| Compound | System | Functional | Remark | Reaction energy (from the separated reactants to the adsorbed products) [eV] |
|---|---|---|---|---|
| clean W(110) | reaction AlCl3 → AlCl2* + Cl* at a full inhibitor layer of butanethiol (bound by BuSH → C4H9S* + ½ H2; 6.1 per nm²), in-plane cell area 1.48 nm² | rev-vdW-DF2//r²SCAN+rVV10 | not checked against measurements; the inhibitors move aside, over an unknown barrier | 0.43 |